Simulation summary

perovskite CaSnO3(100) covered by cubic PbSe(110)
functional: r2SCAN+rVV10
work of separation W_sep: 0.811 J m⁻²
shortest interfacial contact distance: 2.31 Å
interface dipole Δ: -0.279 eV

MgSe0.625Te0.375/Zn0.0625Cd0.9375Se on GaSb(001)
functional: HSE06 with spin–orbit coupling
electron barrier from the first layer into the second layer: -1.33 eV
hole barrier from the first layer into the second layer: -0.0892 eV
calculated energy gap of the first layer: 2.82 eV
calculated energy gap of the second layer: 1.40 eV

fcc Al(110) deposited on orthorhombic BaZnOS(011), coincidence cell 2
functional: r2SCAN+rVV10 with HSE06 band edges
remark: this method failed a lab check: a barrier's change between two metals on one substrate
electron barrier height: 0.826 eV
hole barrier height: 2.55 eV

cubic ScF3(100) covered by cubic SrZrO3(100)
functional: r2SCAN+rVV10
work of separation W_sep: 1.85 J m⁻²
shortest interfacial contact distance: 2.09 Å
interface dipole Δ: -4.15 eV